Calculated properties

Calculations on a freestanding 1.14 nm (100) film of rhodium in Fm-3m, no. 225 (6 atomic layers, with 6.9 H atoms/nm² adsorbed in an ordered layer on the top face, 300 K, current along [011]) with PBEsol on rescaled r2SCAN geometries (remark: not checked against measurements) yield a ballistic conductance per width G/W at -0.2 eV relative to the Fermi level of 21.6 G₀/nm, a ballistic conductance per width G/W at -0.1 eV relative to the Fermi level of 20.8 G₀/nm, a ballistic conductance per width G/W at +0.1 eV relative to the Fermi level of 20.7 G₀/nm and a ballistic conductance per width G/W at +0.2 eV relative to the Fermi level of 22.6 G₀/nm.
Calculations on the Co(CO)2* fragmentation step giving Co(CO)* + CO* on a CoAl(110) slab with an Al/Co mixed termination with harmonic transition-state theory on optB88-vdW//rev-vdW-DF2 (remark: the same calculation in rev-vdW-DF2 missed its lab check on barriers) yield a log10 k_fwd (s⁻¹) at 200 °C of 7.2, a log10 k_fwd (s⁻¹) at 300 °C of 8.2, a log10 k_fwd (s⁻¹) at 400 °C of 8.9 and a log10 k_b (s⁻¹ per site, unit coverages) at 300 °C of 7.9.
With PBEsol (partly with r2SCAN force constants) + T-matrix and Boltzmann transport, we obtain for B on Be's site in wurtzite BeO in P63mc (charge -1, B relaxed off the site, no free-carrier scattering, 1e20 defects/cm³, averaged over directions) (remark: the same calculation in r2SCAN missed its lab check on dopants that give free carriers; the defect's scattering is probably a little low) a drop in κ_lat at T = 300 K of 61 % and an additional thermal resistivity at 300 K of 4.2 m K/kW.
With rev-vdW-DF2, we obtain for gaseous Ga(C6H15N)Br3 (C6H15N has SMILES CCN(CC)CC) (from the crystal with space group Pna21, 4 formula units per primitive cell, hypothetical packing copied from the Al analogue, an ordered model of a disordered crystal) a dipole moment of 7.21 D, a Ga-Br bond length (avg.) of 2.334 angstrom and a Ga-N bond length (avg.) of 2.120 angstrom.
With HSE06 on r2SCAN geometries, we obtain for an In atom (bonded to 6 O and 1 H; to 6 O without the defect; 2.08 Å from the defect) at interstitial H (charge -1; as H on metal; nearest metals Zn at 1.9 Å, In at 1.9 Å, In at 2.1 Å, In at 3.2 Å and In at 3.3 Å) in a-InGaZnO (In:Ga:Zn = 2:2:1) (remark: such values missed their lab check, which had only other elements; a learned potential made the glass; usually not the lowest form at this charge; the sign means little, as η is near 1) a ¹¹⁵In NMR quadrupolar coupling parameter C_Q of -133 MHz.
With DFT-r2SCAN, we obtain for a Zn atom (bonded to 4 O; 3.30 Å from the defect) at an O vacancy (charge 0; the missing O was bonded to 1 In, 1 Ga and 2 Zn; nearest metals Ga at 1.5 Å, Zn at 1.7 Å, In at 2.3 Å, Zn at 2.6 Å and Zn at 3.3 Å) in amorphous form of InGaZnO4 (remark: not checked against measurements; a learned potential made the glass; with the core hole its sign may differ) a ΔE_B(Zn 1s, initial state) with respect to the pristine-film Zn average of 0.14 eV and an initial-state zinc 1s core-electron binding energy minus that of the same atom without the defect of -0.08 eV.
Calculations on an O atom (bonded to 2 In, 1 Ga and 1 Zn; 2.73 Å from the defect) at an O vacancy holding one H (charge +1; as H on metal; the missing O was bonded to 2 In and 2 Ga; nearest metals In at 2.0 Å, Ga at 2.3 Å, In at 2.3 Å, Ga at 2.4 Å and In at 2.9 Å) in amorphous In-Ga-Zn oxide (In:Ga:Zn = 3:2:1) with DFT-r2SCAN (remark: such values missed their lab check; a learned potential made the glass) yield a ¹⁷O QCC (C_Q) of -4.24 MHz and an asymmetry parameter of the nuclear quadrupole interaction of 0.63.
Calculations on nickel monosilicide in Pmmn, no. 59 (r2SCAN structure, axes a < b < c) with HSE06 + Boltzmann transport with a constant mean free path (remark: the same calculation in r2SCAN missed its lab check; the mean Hall coefficient's sign depends on the scattering that is assumed) yield a weak-field ordinary Hall coefficient at 295 K with the magnetic field along the a axis of -1.52 ×10⁻¹⁰ m³/C, a 295 K ordinary Hall coeff. (low field, B along b, − for electrons, + for holes) of -3.95 ×10⁻¹⁰ m³/C, a weak-field ordinary Hall constant at 295 K for a c-axis field (positive if hole-like) of 0.303 ×10⁻¹⁰ m³/C and an orientationally averaged weak-field ordinary Hall coefficient at 295 K of -1.72 ×10⁻¹⁰ m³/C.
Calculations on the reaction Sr(Me2amd)* + F* + H(Me2amd)(g) → Sr(Me2amd)2* + HF(g) (Me2amd = N,N'-dimethylacetamidinate) at a top Sr atom (originally bonded to 7 F) on (111) surface of SrF2 (1.29 nm² cell) with HSE06-D3(BJ)//r2SCAN+rVV10 (remark: not checked against measurements) yield a reaction energy of ligand uptake of 1.11 eV.
With transition-state theory on CCSD(T)//PBE0-D3(BJ), we obtain for the gas-phase reaction Ge(Me-amd)2 + H2O → Ge(OH)(Me-amd) + HMe-amd (Me-amd: N,N'-dimethylacetamidinato) (remark: not checked against measurements; the barrier from the reactants' complex may be much higher) a log10 of the pseudo-first-order rate constant in s⁻¹ at 100 Pa of co-reactant and 200 °C of -2.9, a log10 of the pseudo-first-order rate constant in s⁻¹ at 100 Pa of co-reactant and 300 °C of -2.0 and a log10 of the pseudo-first-order rate constant in s⁻¹ at 100 Pa of co-reactant and 400 °C of -1.3.
With DFT-r2SCAN, we obtain for the (11-20) 180° domain wall in wurtzite CdS (the armchair inversion boundary) (remark: not checked against measurements) a domain-wall energy of 121.3 mJ/m², a Peierls energy barrier for one-step translation of the whole domain wall of 94.1 mJ/m² and a change in polarization across the domain wall of 104.7 μC/cm².
Calculations on IrYSi3 in I4mm, no. 107 (r2SCAN structure) with PBEsol + Boltzmann transport with a constant mean free path (remark: not checked against measurements) yield a transverse orbital magnetoresistance Δρ/ρ at Bλ = 100 T nm (averaged over three axes) of 1.0 %, a transverse orbital magnetoresistance Δρ/ρ at Bλ = 1000 T nm (averaged over three axes) of 30 %, an orbital magnetoresistance with field parallel to current (average of three axes, B times mean free path = 100 T nm) of 0.34 % and an orbital magnetoresistance with field parallel to current (average of three axes, B times mean free path = 1000 T nm) of 10 %.
With HSE06 ΔSCF on r2SCAN+rVV10 geometries, we obtain for a Si atom (in C6H16NSi; bonded to 2 H and N, and to O of the surface) of reacted SiH3(NiPr2) (split into C6H16NSi (on O) and H (on Hf)) on clean monoclinic HfO2(-111) surface (coverage 0.76 per nm²) (remark: its lab check passed, but had no case like this; other products may be lower) an E_B(Si 2p3/2) (adsorbate-free surface E_vac = 0, calibrated to one experimental line) of 106.70 eV.
Calculations on the Sn-adatom defect on free-standing monolayer SnSe in the puckered phase with r2SCAN+rVV10 (remark: an unsure charge correction; such values missed their lab check) yield a (1−/2−) defect level above the top of the valence band of 1.43 eV, a (1−/2−) defect level below the bottom of the conduction band of -0.05 eV and a CTL (-1/-2) w.r.t. vacuum of -3.22 eV.
Calculations on the etch step (*Ge)2(*SiH)GeH + I(g) → (*Ge)2(*SiH)Ge• + HI(g) (I• taking H) on (100)-(2×1) Si0.5Ge0.5 with one H on each dimer atom (1.22 nm² cell) with r2SCAN+rVV10 (remark: this method missed its lab check on barriers; a barrierless path may exist; a lower path may exist; no saddle was found; one random arrangement of the alloy; semilocal DFT tends to lower or remove radicals' barriers) yield a reaction barrier with respect to the adsorbed reactant of 0.41 eV.
Calculations on C-vacancy-assisted migration of C-site N in diamond (carbon) (path: the lowest for long-range travel, charge 0) with DFT-PBEsol yield a migration energy of 5.01 eV.